zinc-blende SiGe in F-43m, P on Si's site next to interstitial H, an ordered alloy, charge 0, C3v symmetry by RPBE at r2SCAN's lattice (remark: may depend on the cell's size and k-points) → bond length P-H (at the defect) 1.518 Å